DFT results

* ZrSiO4 (P2): GGA-PBEsol computed smallest direct gap 4.804 eV